Simulation summary

LaW<sub>2</sub>SbO<sub>9</sub> (C2/c, No. 15); r²SCAN; modulus of rigidity: 21 GPa; Young modulus: 54 GPa